LaRu2Zn3 (P6/mmm) | SevenNet-l3i5 (machine-learned potential) | lowest optical-branch frequency at the BZ center (negative for an imaginary mode): -71.10 1/cm
cubic Pd<sub>3</sub>Cr (Pm-3m, no. 221), in the CrRh<sub>3</sub> lattice | r2SCAN | lowest optical-branch frequency at the BZ center (negative for an imaginary mode): 165.7 1/cm
rhombohedral GaNiPtLa (R3m, no. 160) | PET-OMat-S (machine-learned potential) | lowest optical-branch frequency at the BZ center (negative for an imaginary mode): 81.45 1/cm
monoclinic In<sub>2</sub>SrBa<sub>2</sub>O<sub>6</sub> (C2/m, no. 12) | r2SCAN | lowest optical-branch frequency at the BZ center (negative for an imaginary mode): -90.91 1/cm
MgCd2S3 (Immm) | PBEsol | lowest optical-branch frequency at the BZ center (negative for an imaginary mode): 77.58 1/cm | Tr(κ<sub>L</sub>)/3 at 300 K: 3.041 W/m·K | average lattice thermal conductivity of the isotopically pure crystal at 300 K: 3.053 W/m·K
monoclinic ordered In<sub>0.25</sub>Al<sub>0.75</sub>P<sub>0.5</sub>Sb<sub>0.5</sub> (Cm, no. 8), applied [010]–[001] shear of +1.5% | HSE06 | lowest optical-branch frequency at the BZ center (negative for an imaginary mode): 49.55 1/cm
orthorhombic FePSe (Pmn2<sub>1</sub>, no. 31) | MACE-MPA-0 (machine-learned potential) (remark: doubtful: it relaxed to a cell whose proportions differ from the given one's by over 8%) | lowest optical-branch frequency at the BZ center (negative for an imaginary mode): 129.2 1/cm
tetragonal AlSnMg<sub>6</sub> (P4/mmm, no. 123) | PET-MAD-S 1.6 (machine-learned potential) | lowest optical-branch frequency at the BZ center (negative for an imaginary mode): 93.60 1/cm
tetragonal CdScLaZn (I-4m2, no. 119), in the MgLaScCd lattice | PET-OMat-S (machine-learned potential) | lowest optical-branch frequency at the BZ center (negative for an imaginary mode): 66.95 1/cm
Al7As6Sb (R3m) | PET-OMAD-S+D3(BJ) (machine-learned potential) | lowest optical-branch frequency at the BZ center (negative for an imaginary mode): 34.59 1/cm | Tr(κ<sub>L</sub>)/3 at 300 K: 26.77 W/m·K | lattice thermal conductivity κ<sub>⊥</sub> (normal to c) at 300 K: 30.32 W/m·K | c-axis component of the lattice thermal conductivity tensor at 300 K: 19.66 W/m·K | average lattice thermal conductivity of the isotopically pure crystal at 300 K: 26.89 W/m·K
In3AlAsSb3 (R3m) | r2SCAN | lowest optical-branch frequency at the BZ center (negative for an imaginary mode): 30.72 1/cm
tetragonal Ag<sub>2</sub>GeMoN<sub>4</sub> (I-4, no. 82), in the Na<sub>2</sub>GeMoN<sub>4</sub> lattice | PBEsol | lowest optical-branch frequency at the BZ center (negative for an imaginary mode): 38.26 1/cm
ScNaSe2 (R3m), on the lattice of ScAgSe2 | r2SCAN | lowest optical-branch frequency at the BZ center (negative for an imaginary mode): 82.41 1/cm | orientationally averaged electronic relative permittivity ε<sub>r</sub>,∞: 5.802 | n<sub>avg</sub> (long-wavelength limit, mean over directions): 2.409 | optical anisotropy Δn (n<sub>e</sub> − n<sub>o</sub>): -0.532
rhombohedral LaSrPS (R3m, no. 160) | PBEsol | lowest optical-branch frequency at the BZ center (negative for an imaginary mode): 99.93 1/cm
tetragonal ordered Mg<sub>0.4</sub>Cd<sub>0.2</sub>Zn<sub>0.4</sub>Se (I-4m2, no. 119) | PBEsol | lowest optical-branch frequency at the BZ center (negative for an imaginary mode): 40.40 1/cm | orientationally averaged electronic relative permittivity ε<sub>r</sub>,∞: 6.277 | Tr(κ<sub>L</sub>)/3 at 300 K: 6.552 W/m·K | lattice thermal conductivity κ<sub>⊥</sub> (normal to c) at 300 K: 7.744 W/m·K | average lattice thermal conductivity of the isotopically pure crystal at 300 K: 6.772 W/m·K | n<sub>avg</sub> (long-wavelength limit, mean over directions): 2.505
Cs2SiTe4Zn (#121) | PET-OMat-S (machine-learned potential) | lowest optical-branch frequency at the BZ center (negative for an imaginary mode): 27.55 1/cm